Calculated properties

With HSE, we obtain for Na2Cu(CO3)(SO4) (space group P21/m) a calculated least direct gap of 4.14 eV.